Task: estimate the HSE06 result for Pd incorporated on the Si sublattice in β-Si₃N₄ (charge +1, spin 1/2, about Cs symmetry, nucleus: N with 2 Si at 1.72 to 1.74 Å and 1 Pd at 1.96 Å, 1.96 Å from the atom with the most spin, mean of 2 alike).
Answer: smallest-magnitude principal value of the ¹⁴N hyperfine tensor -2.07 MHz, principal component of A(¹⁴N) with the second-largest magnitude -7.70 MHz, principal ¹⁴N hyperfine coupling constant of largest magnitude 28.5 MHz and core-polarization correction to the ¹⁴N Fermi-contact hyperfine coupling -9.06 MHz

Task: estimate the HSE06 result for a complex of Ca incorporated on the Al sublattice and Zr incorporated on the Al sublattice in wurtzite AlN in No. 186 (charge -1, spin 1/2, about Cs symmetry, nucleus: N with 3 Al at 1.88 Å and 1 Zr at 2.15 Å, 2.15 Å from the atom with the most spin).
Answer: smallest-magnitude principal value of the ¹⁴N hyperfine tensor 2.33 MHz, principal component of A(¹⁴N) with the second-largest magnitude -3.20 MHz, principal ¹⁴N hyperfine coupling constant of largest magnitude -3.32 MHz and core-polarization correction to the ¹⁴N Fermi-contact hyperfine coupling -1.03 MHz

Q: What does HSE06 give for Sc incorporated on the Si sublattice in sinoite (Si₂N₂O) (charge 0, spin 1/2, about C1 symmetry, nucleus: N with 2 Si at 1.75 Å and 1 Sc at 2.19 Å, with the most spin)?
A: The smallest-magnitude principal value of the ¹⁴N hyperfine tensor is -13.0 MHz, the principal component of A(¹⁴N) with the second-largest magnitude is -13.4 MHz, the principal ¹⁴N hyperfine coupling constant of largest magnitude is 99.3 MHz and the core-polarization correction to the ¹⁴N Fermi-contact hyperfine coupling is -37.1 MHz.

Q: What does HSE06 give for a complex of C incorporated on the N sublattice and Mg incorporated on the B sublattice in hexagonal BN (at the measured lattice, charge +1, spin 1/2, about Cs symmetry, nucleus: N with 3 B at 1.44 to 1.45 Å, 2.45 Å from the atom with the most spin, mean of 2 alike, the higher in isotropic coupling's size of 2 such)?
A: The smallest-magnitude principal value of the ¹⁴N hyperfine tensor is 4.04 MHz, the principal component of A(¹⁴N) with the second-largest magnitude is 4.24 MHz, the principal ¹⁴N hyperfine coupling constant of largest magnitude is 9.95 MHz and the core-polarization correction to the ¹⁴N Fermi-contact hyperfine coupling is -1.79 MHz.

Task: estimate the HSE06 result for a complex of Be incorporated on the Ga sublattice and a missing Ga atom in wurtzite GaN in No. 186 (charge -2, spin 1, about C1 symmetry, nucleus: N with 3 Ga at 1.92 to 1.93 Å, 3.63 Å from the atom with the most spin).
Answer: smallest-magnitude principal value of the ¹⁴N hyperfine tensor -0.68 MHz, principal component of A(¹⁴N) with the second-largest magnitude -0.80 MHz, principal ¹⁴N hyperfine coupling constant of largest magnitude 56.9 MHz and core-polarization correction to the ¹⁴N Fermi-contact hyperfine coupling -19.6 MHz

Q: What does HSE06 give for a complex of N incorporated on the O sublattice and S incorporated on the O sublattice in low quartz (SiO₂) (charge 0, spin 1/2, about C1 symmetry, nucleus: N with 2 Si at 1.68 to 1.69 Å, part of the defect and with the most spin)?
A: The smallest-magnitude principal value of the ¹⁴N hyperfine tensor is -13.4 MHz, the principal component of A(¹⁴N) with the second-largest magnitude is -14.4 MHz, the principal ¹⁴N hyperfine coupling constant of largest magnitude is 93.9 MHz and the core-polarization correction to the ¹⁴N Fermi-contact hyperfine coupling is -35.6 MHz.

Q: What does HSE06 give for a complex of Al incorporated on the La sublattice and N incorporated on the O sublattice in A-La₂O₃ (charge +2, spin 1/2, on the O site with 4 La at a mean 2.39 Å, about C1 symmetry, nucleus: N with 1 O at 1.37 Å, 1 Al at 1.94 Å and 2 La at 2.65 to 2.88 Å, part of the defect and with the most spin)?
A: The smallest-magnitude principal value of the ¹⁴N hyperfine tensor is -6.05 MHz, the principal component of A(¹⁴N) with the second-largest magnitude is -8.49 MHz, the principal ¹⁴N hyperfine coupling constant of largest magnitude is 95.3 MHz and the core-polarization correction to the ¹⁴N Fermi-contact hyperfine coupling is -33.9 MHz.